Calculations on Ti3V (Cmcm) with WC yield a computed energy gap of 0.00 eV.
In experiments on unstrained K (bcc, Im-3m), the band gap is 0 eV (a metal, no gap). With DFT-PBEsol, we obtain for bcc K (ε_biax = +2% in the (001) plane) a computed energy gap of 0.00 eV.
Calculations on ErTlSe2 (R-3m) with DFT-HSE06 (remark: doubtful) yield a computed energy gap of 1.69 eV.
Calculations on Cd3Sb2 (P-3m1) with DFT-PBEsol yield a computed energy gap of 0.00 eV.
Calculations on ilmenite-type ZnGeO3 (R-3) with GW (G0W0@HSE06) yield a computed energy gap of 5.26 eV.
Calculations on VTaCSe2 (P3m1) (ε_biax = +0.75% in the (11-20) plane) with r2SCAN+SOC yield a computed energy gap of 0.00 eV.
Calculations on CdZn4S4Se (I-4m2) with DFT-HSE06 yield a computed energy gap of 2.71 eV.
Measurements on PtGa2 (Fm-3m) find a band gap of 0 eV (CaF2 type, a metal, no gap). With DFT-r2SCAN, we obtain for fluorite-type PtGa2 (Fm-3m) a computed energy gap of 0.00 eV.